The (001) surface of CuZn₂GaTe₄ in I-42m was studied in DFT (r2SCAN), where its surface formation energy equals 0.46 J/m². Np₄Tc₇Ge₆ in Im-3m was studied in DFT (r2SCAN), where its density equals 11.80 g/cm3, its formation energy with respect to competing phases equals -33 meV atom⁻¹, its crystal binding energy relative to isolated atoms equals 5.43 eV/atom and its Fermi-level density of states equals 0.85 per eV per atom. K11Pt4(HSO3)4(SO3)4Br2Cl7 in P1 (no spin) was studied in DFT (r2SCAN), where its density equals 3.30 g/cm3 and its crystal binding energy relative to isolated atoms equals 3.92 eV/atom. MgRu₄Os₂Al₂Si₇ in P-1 was studied in DFT (r2SCAN), where its shear modulus equals 123 GPa and its E equals 307 GPa.